Computed values

When ordered Cs0.25Rb0.75H (I4/mmm, tetragonal) is calculated with r2SCAN, the r²SCAN bandgap excluding SOC is 2.82 eV.

When ZrCo3Ga2 (P-3m1, trigonal) is calculated with r2SCAN, the elastic stiffness constant C11 is 274 GPa, the elastic stiffness constant C12 is 102 GPa, the elastic stiffness constant C13 is 91.4 GPa, the elastic stiffness constant C33 is 286 GPa, the elastic stiffness constant C44 is 70.6 GPa and the elastic stiffness constant C14 is 11.6 GPa.

When Sc2Zr3Al3 (Pm, monoclinic) is calculated with r2SCAN, the product of resistivity and electron mean free path along the least favourable axis is 39.7 ×10⁻¹⁶ Ω m².

We ran r²SCAN+rVV10 on LiSr2PaS5 (Cmc21, orthorhombic) and found that its average electron effective mass is 9.90 m0.

When lanthanum fluoride (Pnma, orthorhombic) is calculated with r2SCAN, the NN La–F separation is 2.44 Å.

When Ti4BiN (Cmcm, orthorhombic) is calculated with r2SCAN, the Ti 3d projected DOS at the Fermi level (states/eV per Ti atom) is 0.51, the Bi 6s projected DOS at the Fermi level (states/eV per Bi atom) is 0.011, the Bi 6p projected DOS at the Fermi level (states/eV per Bi atom) is 0.097 and the N 2p projected DOS at the Fermi level (states/eV per N atom) is 0.037.

We ran r²SCAN+rVV10 on C11H13NO3 (P21) and found that its splitting of the top two valence bands is 0.03 eV.

We ran HSE06 on Sr2YbS3 (P-3m1) and found that its calculated direct band gap is 1.30 eV, its calculated band-gap energy (incl. SOC) is 0.64 eV and its calculated direct band gap with SOC is 0.73 eV.

When C14H14Cl2CuN2O2 (P-1) is calculated with r²SCAN+rVV10 shifted to the HSE06 gap, the refractive index extrapolated to infinite wavelength is 1.75, the ion-clamped dielectric constant is 3.05, the n(589 nm) is 1.78, the long-wavelength refractive-index anisotropy is 0.260, the birefringence Δn at 589 nm is 0.277 and the Abbe coefficient is 28.

We ran r²SCAN+U on Sr3Nb2MoO9 (P-3m1, trigonal) and found that its shear modulus of elasticity is 86.5 GPa, its elastic modulus is 223 GPa, its Poisson's ratio (μ) is 0.29, its calculated density is 5.76 g/cm³, its K is 177 GPa and its A_U is 0.64.

When Ni5Pt7 (Pmm2, orthorhombic) is calculated with r2SCAN, the d(log moment)/d(log volume) is 0.76 and the K is 223 GPa.

When SrNbV2O8 (P-3m1) is calculated with r²SCAN+U, the NN V–O separation is 1.64 Å, the NN Nb–O separation is 1.99 Å and the NN Sr–O separation is 2.66 Å.

We ran r²SCAN shifted to the HSE06 gap on Ca2Ru7O18 (P-1) and found that its n(589 nm) at 34° from the b axis is 3.15, its refractive index at 589 nm for light polarized at 24° to a is 3.50 and its n at 589 nm along the indicatrix axis 28° from the crystallographic c axis is 5.10.

When TiNb3C2P2 (P3m1) is calculated with r2SCAN, the E_form is -0.97 eV/atom.

When the 121Sb Mössbauer spectrum of CaZn2Sb2 (P-3m1) is calculated with r²SCAN+rVV10, the antimony isomer shift referenced to InSb is 1.42 mm/s, the Sb quadrupole coupling constant is 1.22 mm/s, the electric field gradient V_zz at Sb is -2.79 ×10²¹ V/m² and the EFG asymmetry parameter η at the Sb site is 0.00.

When the 193Ir Mössbauer spectrum of Zr2NbIr (P4/mmm, tetragonal) is calculated with r2SCAN, the Ir isomer shift relative to Ir metal is 1.35 mm/s.

We ran r2SCAN on RhPt2Zn4 (I4/mmm) and found that its average partial charge on rhodium by Bader partitioning is -0.52 e, its average partial charge on platinum by Bader partitioning is -0.83 e and its average partial charge on zinc by Bader partitioning is 0.55 e.

When C13H23BN2 (P21) is calculated with r²SCAN+rVV10, the effective hole mass parallel to b is 8.1 m0 and the effective hole mass along a direction 4° from the a axis is 11 m0.

When L10 platinum manganese is calculated with r2SCAN, the electronic density of states at the Fermi level N(E_F) is 0.088 per eV per atom.

When ScPtAs (P-62m, hexagonal) is calculated with r2SCAN, the electronic density of states at the Fermi level N(E_F) is 0.099 per eV per atom.

When ThRuIn (C2/m) is calculated with r2SCAN, the plasma frequency ω_p is 2.83 eV, the square root of the mean-square Fermi velocity is 4.14 ×10⁵ m/s, the λ × ρ_0 is 27.7 ×10⁻¹⁶ Ω m², the lowest Drude plasma frequency is 2.49 eV, the largest intraband plasma frequency is 3.33 eV and the ρλ product along the best axis is 21.1 ×10⁻¹⁶ Ω m².

We ran r2SCAN on Ba2Ru2Ge2N (C2/m, monoclinic) and found that its electric field gradient V_zz at Ba is -4.49 ×10²¹ V/m², its EFG asymmetry parameter η at the Ba site is 0.75, its Ba NQCC (absolute value) is 25.6 MHz, its frequency of the uppermost Ba NQR line is 14.0 MHz, its electric field gradient V_zz at Ru is 1.31 ×10²¹ V/m² and its EFG asymmetry parameter η at the Ru site is 0.85.

We ran r2SCAN on NaCuMgS2 (P2/c, monoclinic) and found that its mean Na Bader volume is 10.4 Å³, its mean Cu Bader volume is 19.2 Å³, its mean Mg Bader volume is 6.0 Å³ and its mean S Bader volume is 35.2 Å³.

We ran r²SCAN+rVV10 on Rb2TlRuCl6 (I4/m, tetragonal) and found that its NN Ru–Cl separation is 2.35 Å, its NN Tl–Cl separation is 2.99 Å and its NN Rb–Cl separation is 3.33 Å.

When V2IrAl (F-43m, cubic) is calculated with r2SCAN, the mean atomic volume is 13.8 A^3/atom.

We ran r2SCAN on BaCu4Zn9 (I4/mcm, tetragonal) and found that its real permittivity ε′ at 633 nm is -6.9 and its absorptive part ε_2 of the complex permittivity for 633 nm light is 21.

We ran r2SCAN on Sr2HoReO6 (Fm-3m, cubic) and found that its size of the spin moment μ_S per rhenium atom with spin-orbit interaction, neglecting 4f moments is 0.89 μB and its total spin magnetization (SOC included, 4f moments excluded) is 1.93 μB per formula unit.

When Sr3ScSb3 (P21/c, monoclinic) is calculated with r²SCAN+rVV10, the density-of-states mass of conduction electrons is 6.1 m0, the effective density of states in the conduction band at 300 K is 3.8e+20 cm^-3, the ΔE to next CB is 0.00 eV, the valence-band hole effective mass is 1.3 m0, the hole DOS effective mass is 2.2 m0 and the effective density of states at the valence band edge at 300 K is 8.2e+19 cm^-3.

When LiTl2AgTe4 (I-4, tetragonal) is calculated with r²SCAN+rVV10, the mean atomic volume is 34.1 A^3/atom.

We ran r2SCAN on Bi2Pd(SeO3)4 (P21/c, monoclinic) and found that its electron effective mass m_e* at 4° from c is 3.8 m0 and its m_e* along b is 4.8 m0.

We ran r2SCAN on LaCuZn3 (Cmcm, orthorhombic) and found that its zinc 3d occupation number per atom is 10 and its normalized first moment of the occupied Zn 3d projected density of states about E_F is -7.36 eV.

We ran r2SCAN on PrPtSb (P63mc, hexagonal) and found that its electronic density of states at the Fermi level N(E_F) is 0.26 per eV per atom.